[r²SCAN+rVV10] WCl5 adsorbed on hydroxylated bixbyite Y2O3(111), with 3.1 bridging OH per nm², coverage 0.52 per nm², intact (remark: at best metastable, as a reacted form is lower in r2SCAN+rVV10; a bond of the surface opens): Bader charge on the adsorbate (net, positive for electron loss) = -0.56 e, change in vacuum level on adsorption = 1.28 eV, magnitude of the net Hirshfeld spin moment on the adsorbate = 1.01 Bohr magnetons
[r²SCAN+rVV10] pyridine adsorbed on diamond(111), with one H on each top C atom, coverage 1.14 per nm², intact: Bader charge on the adsorbate (net, positive for electron loss) = -0.01 e, change in vacuum level on adsorption = -0.08 eV
[rev-vdW-DF2] Ir(CH2CHCH)_ad on the IrAl(110) facet terminated by both Al and Ir and already bearing Al(CH3) at a surface density of 5.9 nm⁻², 1.02 nm² cell (remark: the layer rearranges into a higher form than its reference, and a lower one may exist; an adsorbed state may be short-lived): Bader charge on the adsorbate (net) = -1.93 e, ΔΦ_ads = -0.01 eV, ω_max of the adsorbate (harmonic) = 3099 cm-1
[r²SCAN+rVV10] MeSH adsorbed on bare monoclinic ZrO2(-111), coverage 0.75 per nm², intact (remark: at best metastable, as a reacted form is lower in r2SCAN+rVV10): Bader charge on the adsorbate (net, positive for electron loss) = 0.05 e, change in vacuum level on adsorption = -0.26 eV
[rev-vdW-DF2] H2O adsorbed on Ir(111) precovered with 2.9 PF3 per nm², 1.03 nm² cell: Bader charge on the adsorbate (net) = 0.10 e, ΔΦ_ads = -0.34 eV, ω_max of the adsorbate (harmonic) = 3624 cm-1
[rev-vdW-DF2] CH adsorbate on a tetragonal WSi2(112) slab with Si termination and a pre-existing N adlayer of 12.1 atoms nm⁻², 1.24 nm² cell (remark: the surface itself rearranges; the layer rearranges into a higher form than its reference, and a lower one may exist; the layer has a lower arrangement that the search missed; may include a further rebuilding of the surface): Bader charge on the adsorbate (net) = -1.73 e, ΔΦ_ads = -0.22 eV, ω_max of the adsorbate (harmonic) = 3039 cm-1
[rev-vdW-DF2] SiHCl2 adsorbed on Si-terminated tetragonal MoSi2(112) precovered with 3.6 (Cp) per nm², 1.65 nm² cell (remark: the layer rearranges into a higher form than its reference, and a lower one may exist; the search may have missed a lower arrangement of the layer): Bader charge on the adsorbate (net) = -0.26 e, ΔΦ_ads = 0.21 eV, ω_max of the adsorbate (harmonic) = 2127 cm-1
[rev-vdW-DF2] SiClI* on Si-terminated Mo5Si3(110): Bader charge on the adsorbate (net) = -0.27 e, work function shift on adsorption at 1 adsorbate per 1.01 nm² = 0.46 eV, ω_max of the adsorbate (harmonic) = 490 cm-1
[r²SCAN+rVV10] HNMe2 adsorbed on Pt(111), with a quarter layer of O in fcc hollows (2×2), coverage 0.94 per nm², intact: Bader charge on the adsorbate (net, positive for electron loss) = 0.30 e, change in work function on adsorption (ΔΦ) = -1.22 eV
[r²SCAN+rVV10] Zr(NMe2)4 adsorbed on bare MgO(100), coverage 0.71 per nm², intact: Bader charge on the adsorbate (net, positive for electron loss) = -0.22 e, change in vacuum level on adsorption = -0.05 eV
[rev-vdW-DF2] NH2/Ru(0001) precovered with cod at a density of 1.3 nm⁻², 1.59 nm² cell, cod: 1,5-cyclooctadiene: Bader charge on the adsorbate (net) = -0.36 e, ΔΦ_ads = -0.17 eV, ω_max of the adsorbate (harmonic) = 3406 cm-1
[r²SCAN+rVV10] SiMe4 adsorbed on fluorinated rutile SnO2(110), with 4.7 terminal F and 4.7 bridging F per nm², coverage 0.78 per nm², intact (remark: the gap nearly closes, so it's sensitive to the cell and method; at best metastable, as a reacted form is lower in r2SCAN+rVV10): Bader charge on the adsorbate (net, positive for electron loss) = 0.15 e, change in vacuum level on adsorption = -0.63 eV
[rev-vdW-DF2] NH2NH adsorbed on Cl-precovered Rh(211) with 5.6 Cl atoms per nm², 1.07 nm² cell: Bader charge on the adsorbate (net) = -0.04 e, ΔΦ_ads = -0.47 eV, ω_max of the adsorbate (harmonic) = 3322 cm-1
[rev-vdW-DF2] SiFCH3 on ZrSi2(021) (axes c < a < b), Si termination: Bader charge on the adsorbate (net) = 0.02 e, work function shift on adsorption at 1 adsorbate per 0.92 nm² = -0.29 eV, ω_max of the adsorbate (harmonic) = 3025 cm-1
[rev-vdW-DF2] CH2N(CH2)CH2CH2N(ads) on CoSi2(110) with Co/Si termination: Bader charge on the adsorbate (net) = -2.06 e, work function shift on adsorption at 1 adsorbate per 1.21 nm² = -1.07 eV, ω_max of the adsorbate (harmonic) = 3077 cm-1
[rev-vdW-DF2] MoO(PhEt) adsorbed on Mo(321) precovered with 13.2 O per nm², 1.67 nm² cell, PhEt: ethylbenzene (remark: the layer has a lower arrangement that the search missed): Bader charge on the adsorbate (net) = -0.31 e, ΔΦ_ads = -0.96 eV, ω_max of the adsorbate (harmonic) = 3118 cm-1